compound, system, method, remark, result
one Ni atom replacing one Si atom 1.9 Å under the Si-terminated (10-12) face of TaSi2, -, r²SCAN+rVV10 on rescaled rev-vdW-DF2 geometries, the same calculation in rev-vdW-DF2 missed its lab check on pure metals, "substitution energy (Ni taken from ferromagnetic solid Ni, Si returned to solid Si) 0.96 eV; segregation energy (from the like site 4.2 Å deep, negative if this site is favored) -0.19 eV"
Ru in place of one Al atom in the top plane of the Al-terminated Al3Ta(110) surface, -, BEEF-vdW on rescaled rev-vdW-DF2 geometries, the same calculation in rev-vdW-DF2 missed its lab check on pure metals, "substitution energy (Ru taken from solid Ru, Al returned to solid Al) 0.88 eV; segregation energy (from the like site 5.3 Å deep, negative if this site is favored) 0.19 eV"
CoSi(100) slab with one O atom substituted at the Co site 0.9 Å below its Co/Si-terminated surface, relaxed O position: off-site, r²SCAN+rVV10 on rescaled rev-vdW-DF2 geometries, the same calculation in rev-vdW-DF2 missed its lab check on pure metals; the slab may have a lower magnetic state; the clean slab may be magnetic, "substitution energy (O taken from gaseous H2O minus H2, Co returned to ferromagnetic solid Co) 0.33 eV"
Mo in place of one Si atom 2.1 Å below the Sc-terminated ScSi(010) surface, "axes c < a < b, Mo relaxes off the site", BEEF-vdW on rescaled rev-vdW-DF2 geometries, the same calculation in rev-vdW-DF2 missed its lab check on pure metals; a host atom moved far off its site, "substitution energy (Mo taken from solid Mo, Si returned to solid Si) 2.63 eV; segregation energy (from the like site 5.4 Å deep, negative if this site is favored) -0.54 eV"
Cu in place of one Mo atom 4.6 Å below the Mo/Si-terminated tetragonal MoSi2(110) surface, -, r²SCAN+rVV10 on rescaled rev-vdW-DF2 geometries, the same calculation in rev-vdW-DF2 missed its lab check on pure metals, "substitution energy (Cu taken from solid Cu, Mo returned to solid Mo) 3.49 eV"
Cu_Ni defect at a site 4.0 Å under the (111) surface of ferromagnetically ordered Ni, -, BEEF-vdW on rescaled rev-vdW-DF2 geometries, the same calculation in rev-vdW-DF2 missed its lab check on pure metals, "substitution energy (Cu taken from solid Cu, Ni returned to ferromagnetic solid Ni) 0.19 eV"
"Pt_Ni in δ-Ni2Si(100) (Ni-terminated, 3.8 Å below the surface)", indices refer to a cell with b < a < c, BEEF-vdW on rescaled rev-vdW-DF2 geometries, the same calculation in rev-vdW-DF2 missed its lab check on pure metals; the clean slab may be magnetic, "substitution energy (Pt taken from solid Pt, Ni returned to ferromagnetic solid Ni) 0.07 eV"
single In_Mo defect on a site 0.7 Å under the stepped (321) surface of Mo, -, BEEF-vdW on rescaled rev-vdW-DF2 geometries, "the same calculation in rev-vdW-DF2 missed its lab check on pure metals; run without spin, though it may be magnetic", "substitution energy (In taken from gaseous InH3 minus 3/2 H2, Mo returned to solid Mo) -2.94 eV; segregation energy (from the like site 4.0 Å deep, negative if this site is favored) -2.02 eV"
"As_Ni in NiAl(100) (Al-terminated, site depth 4.3 Å)", -, r²SCAN+rVV10 on rescaled rev-vdW-DF2 geometries, the same calculation in rev-vdW-DF2 missed its lab check on pure metals; the clean slab may be magnetic, "substitution energy (As taken from gaseous AsH3 minus 3/2 H2, Ni returned to ferromagnetic solid Ni) 2.35 eV"
single P dopant replacing a host atom 3.0 Å under the Ru(10-10) surface, -, rev-vdW-DF2, this method missed its lab check on pure metals, "substitution energy (P taken from gaseous PH3 minus 3/2 H2, Ru returned to solid Ru) 0.49 eV; segregation energy (from the like site 4.6 Å deep, negative if this site is favored) 0.19 eV"
one Ga atom replacing one Al atom 5.8 Å under the Al-terminated (100) face of RuAl, -, BEEF-vdW on rescaled rev-vdW-DF2 geometries, the same calculation in rev-vdW-DF2 missed its lab check on pure metals, "substitution energy (Ga taken from gaseous GaH3 minus 3/2 H2, Al returned to solid Al) -0.59 eV"
Mo-substituted Ta(110) (one host atom replaced in the top layer), -, BEEF-vdW on rescaled rev-vdW-DF2 geometries, the same calculation in rev-vdW-DF2 missed its lab check on pure metals, "substitution energy (Mo taken from solid Mo, Ta returned to solid Ta) -0.23 eV; segregation energy (from the like site 4.6 Å deep, negative if this site is favored) 0.15 eV"